{"formula": "*CHC + *O → *C2 + *OH on Rh(100)", "xc": "RPBE//rev-vdW-DF2", "energy barrier measured from the isolated adsorbed reactants [eV]": 1.21}
{"formula": "(100)-oriented MgO with a clean surface", "case": "ligand transfer O* + GeF4 → O-GeF3* + F*, which hands F to a top Mg atom (originally bonded to 5 O), cell area 1.41 nm²", "xc": "HSE06-D3(BJ)//r2SCAN+rVV10", "remark": "not checked against measurements; a lower path may exist; the saddle may be that of another motion", "E(TS) − E(adsorbed state) [eV]": 2.20, "transition state energy with respect to the separated reactants [eV]": -0.25, "reverse activation energy [eV]": 0.05}
{"formula": "bulk crystalline ScF3", "sg": "Pm-3m", "case": "etch reaction ScF3(s) + 2 CH3COOH(g) → ScF(CH3COO)2(g) + 2 HF(g)", "xc": "r2SCAN+rVV10", "overall reaction energy per removed atom [eV]": 3.13}
{"formula": "SiCl4* → SiCl3* + Cl* on the Si-terminated CoSi2(111) surface with 3.4 acac/nm² preadsorbed", "case": "1.49 nm² cell, acac: acetylacetonate", "xc": "rev-vdW-DF2", "remark": "this method missed its lab check on clean surfaces' barriers; the layer has a lower arrangement that the search missed; the barrier may be too high, as the path starts above the reactants' lowest state; the surface itself rearranges; counts from the reactant's rearranged layer; the top may be too high, as its layer is in a higher form than the reactant's; the barrier may be too low, as DFT didn't follow the whole path", "ETS relative to the gas-phase reactant [eV]": 0.79}
{"formula": "pristine (110) facet of Cu", "case": "ordered monolayer of the phosphonic acid C10H6F17O3P (R-PO(OH)2 → RPO3H* + ½ H2, R = 1H,1H,2H,2H-perfluorodecyl)", "xc": "optB88-vdW on rev-vdW-DF2 geometries", "remark": "this kind of calculation missed its lab check", "SAM packing density with the lowest energy per adsorbate (2.79 vs 3.19 vs 3.72) [molecules/nm²]": 3.72}
{"formula": "ordered Hf0.5Zr0.5O2", "sg": "Pc", "case": "H_i-Sr_Hf, polar orthorhombic phase, Hf and Zr in alternate (001) planes, charge 0, spin 1/2, about C1 symmetry, nucleus: Sr with 8 O at 2.30 to 3.03 Å and 1 H at 2.81 Å, part of the defect, 2.32 Å from the atom with the most spin", "xc": "PBEsol on HSE06 geometries", "remark": "this charge is never the stable one", "⁸⁷Sr QCC (eQV_zz/h) [MHz]": -46.6, "∫(ρ↑ − ρ↓) dV over the atom's Voronoi cell [electrons]": 0.022}
{"formula": "Ruddlesden-Popper Sr4Ti3O10 with 2 Pb for Sr in 2 formula units", "case": "lowest arrangement found, stress-free, space group P1, the ideal Ruddlesden-Popper cell's axes a ≤ b", "xc": "PBEsol", "remark": "the same calculation in PBEsol on the r2SCAN+rVV10 structure missed its lab check", "optical dielectric constant along the a axis": 6.38, "high-frequency dielectric constant along b": 6.22, "cc component of the high-frequency dielectric tensor ε∞": 6.17}
{"formula": "CH3CHCH2* dissociation to CH3CCH2* + H* on the Ti5Si3(0001) surface exposing both Si and Ti", "xc": "harmonic transition-state theory on r2SCAN+rVV10//rev-vdW-DF2", "remark": "the same calculation in rev-vdW-DF2 missed its lab check on barriers; run without spin, with rev-vdW-DF2's change with spin added; the program warned about an electronic state", "log10 kf(200 °C) in s⁻¹": 6.7, "log10 kf(300 °C) in s⁻¹": 7.8, "log10 kf(400 °C) in s⁻¹": 8.5, "log10 of the reverse rate constant in s⁻¹ at 300 °C, per site at unit coverages": -4.1, "log10 of the reaction probability per incident gas molecule at 300 °C": 0.0}
{"formula": "MoOCl3* → MoCl3* + O* on Mo(110) precovered with 10.7 CO/nm²", "case": "A = 1.12 nm²", "xc": "optB88-vdW//rev-vdW-DF2", "remark": "the same calculation in rev-vdW-DF2 missed its lab check on clean surfaces' barriers; an adsorbed state may be short-lived; it may split as it lands; the saddle has no imaginary mode on a rigid slab; an earlier saddle may be higher", "Ea from the adsorbed reactant [eV]": 0.08}
{"formula": "Ru2Al3", "sg": "I4/mmm", "case": "free-standing (001) slab, 0.71 nm thick,, slab of 5 atomic planes cleaved to leave Al 1.26 Å above the underlying Ru plane on each face, conduction along [010] at 300 K", "xc": "r2SCAN", "remark": "not checked against measurements", "width-normalized ballistic conductance at ΔEF = -0.2 eV [G₀/nm]": 5.69, "width-normalized ballistic conductance at ΔEF = -0.1 eV [G₀/nm]": 5.12, "width-normalized ballistic conductance at ΔEF = +0.1 eV [G₀/nm]": 4.33, "width-normalized ballistic conductance at ΔEF = +0.2 eV [G₀/nm]": 4.13}
{"formula": "hydroxylated α-Al2O3(0001), with 15.3 bridging OH per nm²", "case": "band of the rock of CH2 bonded to two C (mixed with the rock of CH3 bonded to C; one mode per cell) at the reacting site after the step O-H* + Ru(EtCp)2 → O-Ru(EtCp)* + EtCpH, 1.4 nm² cell", "xc": "rev-vdW-DF2", "remark": "such values missed their lab check in r2SCAN+rVV10; the product may have lower forms", "ω_harm [1/cm]": 766}
{"formula": "fluorinated wurtzite ZnO(0001), with 5.6 bridging F per nm²", "case": "recoil ejection of ZnF from the surface, collective outward-normal kick to ZnF including bridging ligands, 3 Zn-O, 1 Zn-F and 2 F-Zn surface bonds, Zn 1.10 Å below the highest atom, 1.08 nm² cell, 0 K", "xc": "r2SCAN molecular dynamics", "remark": "not checked against measurements; may be off, as the trajectory didn't conserve energy well; it passes close to another atom; the threshold for a recoil of one of its atoms alone could be quite different", "threshold recoil energy for ejection of Zn as ZnF2 [eV]": 6.11}